Calculated properties

[DFT (r2SCAN)] L10 MnPd (P4/mmm): ρ_calc = 9.09 g cm⁻³, energy relative to competing phases = -79 meV/atom, cohesion energy = 4.21 eV atom⁻¹, DOS at the Fermi level = 0.12 per eV per atom
[DFT (r2SCAN)] Cs2CoF6 (Fm-3m): ρ_calc = 4.19 g cm⁻³
[r2SCAN+rVV10] AgTaF6 (silver hexafluorotantalate) (P4_2/mcm): ρ_calc = 5.85 g cm⁻³, energy relative to competing phases = -31 meV/atom, cohesion energy = 5.08 eV atom⁻¹
[DFT (r2SCAN)] SrNiPdBi2 (P2_1/m): ρ_calc = 9.33 g cm⁻³, energy relative to competing phases = 45 meV/atom, cohesion energy = 3.51 eV atom⁻¹, DOS at the Fermi level = 0.48 per eV per atom
[r2SCAN+U] delafossite LaCuO2: ρ_calc = 5.36 g cm⁻³, energy relative to competing phases = 4 meV/atom
[DFT (r2SCAN)] LaNb4O6 (P4/mmm): ρ_calc = 7.20 g cm⁻³, energy relative to competing phases = 81 meV/atom, cohesion energy = 6.89 eV atom⁻¹, DOS at the Fermi level = 0.38 per eV per atom
[DFT (r2SCAN)] millerite (nickel(II) sulfide): ρ_calc = 5.43 g cm⁻³, energy relative to competing phases = 32 meV/atom, cohesion energy = 4.26 eV atom⁻¹, DOS at the Fermi level = 0.38 per eV per atom; vs lab value: density = 5.5 g/cm³ (millerite, given as specific gravity), cohesive energy = 4.12 eV per atom (millerite)
[DFT (r2SCAN)] CaIrSi2 (Cmcm): ρ_calc = 6.56 g cm⁻³, energy relative to competing phases = 19 meV/atom, cohesion energy = 5.43 eV atom⁻¹, DOS at the Fermi level = 0.39 per eV per atom
[r2SCAN+rVV10] Na2Pb3S4 (C2/m): ρ_calc = 5.44 g cm⁻³, energy relative to competing phases = 40 meV/atom, cohesion energy = 3.48 eV atom⁻¹
[DFT (r2SCAN)] BaCoN (Pnma): ρ_calc = 5.62 g cm⁻³, energy relative to competing phases = -71 meV/atom, cohesion energy = 4.40 eV atom⁻¹
[DFT (r2SCAN)] BaV3O8 (Cm): ρ_calc = 4.50 g cm⁻³, energy relative to competing phases = 160 meV/atom, cohesion energy = 5.88 eV atom⁻¹
[r2SCAN+rVV10] AgSn2As3 (Cc): ρ_calc = 5.75 g cm⁻³, energy relative to competing phases = 39 meV/atom, cohesion energy = 3.22 eV atom⁻¹, DOS at the Fermi level = 0.01 per eV per atom
[DFT (r2SCAN)] Sr2ZnMoO6 (I4/m): ρ_calc = 5.79 g cm⁻³, energy relative to competing phases = 2 meV/atom, cohesion energy = 5.35 eV atom⁻¹
[r2SCAN+U] ScV3O9 (C2/c): ρ_calc = 2.65 g cm⁻³, energy relative to competing phases = -2 meV/atom
[r2SCAN+rVV10] Zr3Te2S4 (P3m1): ρ_calc = 4.76 g cm⁻³, energy relative to competing phases = 14 meV/atom, cohesion energy = 5.45 eV atom⁻¹, DOS at the Fermi level = 0.12 per eV per atom
[DFT (r2SCAN)] ThCr2Si2-type LaCo2Si2: ρ_calc = 6.40 g cm⁻³, energy relative to competing phases = -67 meV/atom, cohesion energy = 5.20 eV atom⁻¹, DOS at the Fermi level = 0.58 per eV per atom
[DFT (r2SCAN)] HfTi2C3 (P-3m1): ρ_calc = 7.85 g cm⁻³, energy relative to competing phases = 43 meV/atom, cohesion energy = 7.40 eV atom⁻¹, DOS at the Fermi level = 0.13 per eV per atom
[DFT (r2SCAN)] Mn2TiO6 (P-31m): ρ_calc = 4.96 g cm⁻³, energy relative to competing phases = 30 meV/atom, cohesion energy = 5.55 eV atom⁻¹
[DFT (r2SCAN)] K2Na2Gd4Nb2O13 (C2/c): ρ_calc = 5.64 g cm⁻³, energy relative to competing phases = -7 meV/atom, cohesion energy = 6.12 eV atom⁻¹
[revTPSS] AuCd-type MoPt: ρ_calc = 16.20 g cm⁻³, DOS at the Fermi level = 0.78 per eV per atom; vs lab value: MoPt (phase not stated): density = 15.7 g/cm³ (approximate)
[DFT (r2SCAN)] Ba4B2ON4 (Cmce): ρ_calc = 5.06 g cm⁻³, energy relative to competing phases = -2 meV/atom, cohesion energy = 5.37 eV atom⁻¹; vs lab value: Ba4B2ON4 (orthorhombic): density = 5.081 g/cm³ (calculated from X-ray cell)
[DFT (r2SCAN)] PrMn2Si2C (P4/mmm): ρ_calc = 6.02 g cm⁻³, energy relative to competing phases = 98 meV/atom, DOS at the Fermi level = 0.32 per eV per atom
[DFT (r2SCAN)] Ti2ReB2 (P4/mbm): ρ_calc = 9.06 g cm⁻³, energy relative to competing phases = -45 meV/atom, cohesion energy = 6.76 eV atom⁻¹, DOS at the Fermi level = 0.21 per eV per atom
[r2SCAN+rVV10] NaCaP3O9 (P-1): ρ_calc = 2.91 g cm⁻³, energy relative to competing phases = -1 meV/atom, cohesion energy = 5.49 eV atom⁻¹; vs lab value: density = 2.865 g/cm³ (triclinic, crystalline polyphosphate fibre)